Computed values

formula & case & theory & remark & d(Rh–C) at the transition state for the bond being cleaved [Å] & magnitude of the TS imaginary frequency with the slab atoms held fixed [1/cm] & net Bader charge of the adsorbate at the transition state [e] & ΔE_ZPE‡ for the forward reaction [eV] \\
\hline
the reaction Rh(cod)(Cp)* → Rh(cod)* + (Cp)* on Rh(111) precovered with 5.1 O per nm² & 1.57 nm² cell, cod: 1,5-cyclooctadiene & rev-vdW-DF2 & the saddle is mainly another motion than the bond's breaking & 2.23 & 42 & 0.40 & -0.02 \\